With ωB97X-D3(BJ), we obtain for gaseous SnF2(OH) (name: difluoro(hydroxo)tin) a ZPE correction of 0.449 eV, a lowest harmonic vibrational wavenumber of 119 1/cm and a max. harmonic vib. freq. of 3858 1/cm.

With ωB97X-D3(BJ), we obtain for gaseous Ga(NEtMe)2⁺ (singlet, cation of: bis(ethylmethylamido)gallium) a ZPE correction of 6.057 eV.

With ωB97X-D3(BJ), we obtain for gaseous SiEt2Cl2⁺ (doublet, cation of: dichlorodiethylsilane) a ZPE correction of 3.634 eV.

With ωB97X-D3(BJ), we obtain for gaseous Fe(PF3)3⁻ (quartet, anion of: tris(trifluorophosphine)iron) (remark: a ground state's spin is unsure) a ZPE correction of 0.844 eV.

Calculations on gaseous Al(O2CH)3 (name: tris(formato)aluminium) with ωB97X-D3(BJ) yield a ZPE correction of 2.058 eV.

Calculations on gaseous Co(MeCp)(CO)2⁻ (doublet, anion of: dicarbonyl(methylcyclopentadienyl)cobalt) with ωB97X-D3(BJ) yield a ZPE correction of 3.402 eV.

With ωB97X-D3(BJ), we obtain for gaseous P(OH)⁻ (doublet, anion of: hydroxophosphorus) a ZPE correction of 0.347 eV.

Calculations on gaseous CuH (name: copper monohydride) with ωB97X-D3(BJ) yield a ZPE correction of 0.116 eV and a harmonic wavenumber (ω_e) of 1871 1/cm.